First-principles data

wurtzite Al<sub>0.67</sub>Sc<sub>0.33</sub>N co-doped with Hf on 8.33% of cation sites and C on 8.33% of anion sites, fully relaxed Al<sub>28</sub>Sc<sub>16</sub>Hf<sub>4</sub>C<sub>4</sub>N<sub>44</sub> supercell, one special quasi-random structure / r²SCAN+rVV10 / mean Born effective charge of N (perpendicular to c): -2.87 e / mean Born effective charge of N (along c): -3.03 e / mean Born effective charge of C (perpendicular to c): -2.70 e / mean Born effective charge of C (along c): -3.83 e